a Si dangling bond (backed by three Si) near the interface of Si2N2O on Si(001), 1.0 Å into the Si from interface 2, total charge 0, reaction: Si-H + H′2 → Si-H′ + HH′ by r²SCAN+rVV10 (remark: one path at one site in one model; the same calculation in HSE06 missed its lab check) -> EIS − [E(neutral passivated site) + E(H₂, gas)] 0.69 eV, relative energy of the transition structure (zero: neutral passivated defect alone + gaseous H₂) 2.54 eV, ΔE of the final state (reference: passivated site alone at q = 0 and free H₂) 0.69 eV
O_3≡Si• defect near the SiO₂/Si(001) interface (model 3), 3.6 Å into the amorphous SiO2 from interface 2, total charge 0, reaction: Si-H + H′2 → Si-H′ + HH′ by HISS (remark: one path at one site in one model; the same calculation in HSE06 missed its lab check) -> EIS − [E(neutral passivated site) + E(H₂, gas)] 0.33 eV, relative energy of the transition structure (zero: neutral passivated defect alone + gaseous H₂) 2.85 eV, ΔE of the final state (reference: passivated site alone at q = 0 and free H₂) 0.00 eV
N dangling bond (backed by three Ga) near the interface of Si₃N₄ on the polar faces of GaN, 0.8 Å into the GaN from interface 2, the N face, (000-1), of GaN against Si3N4, total charge 0, reaction: N-H + H′2 → N-H′ + HH′ by RPBE (remark: one path at one site in one model; not checked against measurements) -> EIS − [E(neutral passivated site) + E(H₂, gas)] 0.51 eV, ΔE of the final state (reference: passivated site alone at q = 0 and free H₂) 0.51 eV
a Si dangling bond (backed by two Si and one O) near the interface of SiO2 on Si0.75Ge0.25(001) strained to Si, 0.7 Å into the Si0.75Ge0.25 from interface 2, total charge 0, reaction: Si-H + H′2 → Si-H′ + HH′ by RPBE (remark: one path at one site in one model; the same calculation in HSE06 missed its lab check) -> EIS − [E(neutral passivated site) + E(H₂, gas)] 1.11 eV, relative energy of the transition structure (zero: neutral passivated defect alone + gaseous H₂) 2.44 eV
silicon dangling bond with two N neighbors and one O neighbor, near the interface between Si(001) and Si₄O₅N₂, 4.1 Å into the amorphous Si4O5N2 from interface 1, total charge 0, reaction: Si-H + H′2 → Si-H′ + HH′ by hybrid DFT (HSE06) (remark: one path at one site in one model; not checked against measurements) -> EIS − [E(neutral passivated site) + E(H₂, gas)] 0.13 eV, relative energy of the transition structure (zero: neutral passivated defect alone + gaseous H₂) 2.04 eV, ΔE of the final state (reference: passivated site alone at q = 0 and free H₂) -0.97 eV
an Al dangling bond (backed by three N) near the interface of Si3N4 on the polar faces of Al0.25Ga0.75N, 0.7 Å into the Al0.25Ga0.75N from interface 1, the metal face, (0001), of Al0.25Ga0.75N against Si3N4, total charge 0, reaction: Al-H + H′2 → Al-H′ + HH′ by HISS (remark: one path at one site in one model; not checked against measurements) -> EIS − [E(neutral passivated site) + E(H₂, gas)] 0.81 eV, ΔE of the final state (reference: passivated site alone at q = 0 and free H₂) 0.81 eV
Si dangling bond backed by two C and one N near the nitrided SiO₂/4H-SiC(112̄0) interface, 0.6 Å into the 4H-SiC from interface 1, total charge 0, reaction: Si-H + H′2 → Si-H′ + HH′ by hybrid DFT (HSE06) (remark: one path at one site in one model; an end point may not be fully relaxed; the path dips below its start; this method missed its lab check) -> EIS − [E(neutral passivated site) + E(H₂, gas)] 0.53 eV